DFT results

palladium(II) sulfide (PdS) (P6_3/mmc, No. 194) by DFT-PBEsol (remark: doubtful) → average band velocity magnitude at EF 3.551 10⁵ m/s
C6H2B2Cl2O4 (P-1, No. 2) by RS-DDH → computed energy band gap 6.03 eV
ScHf2VC4 (P2/m, No. 10), biaxially strained by -4.5% in the (010) plane, cell otherwise fixed by SevenNet-0 (machine-learned potential) → energy relative to the unstrained structure 81.92 meV atom⁻¹, average in-plane stress (σxx + σyy)/2 (tensile > 0) -27.80 GPa
Heusler TiRu2Al by TM → formation energy from the elements -0.75 eV/atom
CdSr4O5 (C2/m, No. 12) by PET-MAD-S 1.6 (machine-learned potential) → mean atomic volume 16.3 A^3/atom
Cd3PbS3Se (Amm2, No. 38) by DFT-PBEsol → mean atomic volume 28.0 A^3/atom
Al5PSb4 (I-4), at 4.5 GPa by DFT-HSE06 → relative volume change -6.129 %
CaTa7O9 (P4/mmm, No. 123) by OFR2 → formation energy from the elements -2.33 eV/atom
CsRbK4Br6 (C2/m, No. 12) by DFT (LDA) → mean atomic volume 34.4 A^3/atom
Fe5Ge2Si (Fmmm) by PET-OMat-S (machine-learned potential) (remark: not the ground state) → formation energy from the elements -0.14 eV/atom
Fr2CuCl5 (P4/mmm, No. 123) by MS2 → net spin moment 0.16 μ_B/atom
WMn2Ge (P4/mmm, No. 123) by DFT-PBEsol → mean atomic volume 12.4 A^3/atom
BaAl2Hf2O8 (P-3, No. 147), same cell size and shape as BaAl2Ti2O8 by LAK → conduction-band effective mass 0.51 m_e
MnFe8Pt2Pd (Amm2) by DFT-HSE06 (remark: not the ground state) → net spin moment 2.51 μ_B/atom
CdHg2S3 (Cc, No. 9) by DFT-r2SCAN → lattice parameter along the a axis 7.248 angstrom, lattice parameter b 12.55 angstrom, cell parameter along the c axis 7.255 angstrom, ρ 6.510 g/cm³, mean nearest-neighbor separation 2.555 angstrom, β (conventional cell) 109.5 °
V2CO (P6_3/mmc, No. 194) by DFT-HSE06 → formation energy from the elements -1.26 eV/atom
Ba2PbTiO6 (Fm-3m, No. 225) by GLLB-SC → computed smallest direct gap 3.387 eV
La2MnAlO6 (P4/mmm) by HISS → net spin moment 0.40 μ_B/atom
IrMn (P4/mmm, No. 123) by DFT-r2SCAN → N(E) within ~0.4 eV of EF 1.105 states/eV per atom, Hill-averaged shear modulus GH 115.2 GPa, isotropic Young's modulus in the Voigt–Reuss–Hill (VRH) scheme 282.9 GPa, largest local spin magnetic moment μ_spin 3.454 μ_B, polycrystalline Poisson's ratio ν (Hill average) 0.227, longitudinal acoustic velocity (polycrystalline average) 4.665 km/s
Co2Ni3Si10 (Immm, No. 71) by GFN1-xTB (tight binding) → mean atomic volume 14.3 A^3/atom
NbV4Rh (F-43m, No. 216), uniaxial [001] strain of +3%, laterally clamped by DFT-PBEsol → N(E) within ~0.2 eV of EF 1.302 states/eV per atom, energy relative to the unstrained structure 10.71 meV atom⁻¹, stress along the uniaxial loading direction (positive for tension) 8.156 GPa
KNa2P (Pmmn, No. 59) by DFT-PBEsol → computed smallest direct gap 0.292 eV
Pb2TaO4 (I4/mmm, No. 139) by DFT-r2SCAN → mean atomic volume 15.2 A^3/atom
C12H8AgN5S3 (C2) by r²SCAN+D3(BJ) → N(E) within ~0.4 eV of EF 0.080 states/eV per atom
Hf2MnCo3 (R-3m, No. 166) by PET-OMat-S (machine-learned potential) → bulk modulus 164 GPa
Y2TaNbSn2 (P-4m2, No. 115) by DFT-HSE06 → computed energy band gap 0.00 eV
Ta2MoTe3S3 (Cm, No. 8) by r²SCAN+D3(BJ) → mean atomic volume 22.8 A^3/atom
V5MnFe4 (P4/mmm, No. 123), under biaxial strain of +3% in the (001) plane by WC → net spin moment 0.28 μ_B/atom
BaSrW2O8 (I-4, No. 82) by DFT-PBEsol → mean atomic volume 15.5 A^3/atom
Cs2NaTa3O9 (P-3m1, No. 164) by MACE-MPA-0 (machine-learned potential) → Hill-averaged shear modulus GH 108.7 GPa, isotropic Young's modulus in the Voigt–Reuss–Hill (VRH) scheme 269.8 GPa, elastic constant C11 319.8 GPa, elastic constant C12 99.48 GPa, elastic constant C13 105.8 GPa, elastic constant C33 303.4 GPa
Bi2Ta2O7 (Fd-3m, No. 227) by vdW-DF-C09 (remark: doubtful: it includes the strain energy of another functional's geometry) → formation energy from the elements -2.32 eV/atom
NbV3O10 (P1, No. 1), at a pressure of 3 GPa by DFT-r2SCAN → lattice parameter along the a axis 5.362 angstrom, lattice parameter b 5.359 angstrom, cell parameter along the c axis 6.241 angstrom, ρ 3.939 g/cm³, mean nearest-neighbor separation 1.722 angstrom, d_min(V–first shell) 1.601 angstrom